Within r2SCAN+rVV10, the ligand transfer F* + Al(CH3)2(OCH3) → OCH3* + AlF(CH3)2, which hands OCH3 to a top Zr atom (originally bonded to 6 F) on β-ZrF₄(100) slab (cell area 1.54 nm²) is found to have a O-Zr distance at the transition state (a bond that the reaction forms) of 1.96 Å, a Al-F distance at the transition state (a bond that the reaction forms) of 1.86 Å, a Al-O distance at the transition state (a bond that the reaction breaks) of 2.39 Å, a F-Zr distance at the transition state (a bond that the reaction breaks) of 2.11 Å and a lower bound on the transition state's imaginary frequency of 90 cm-1.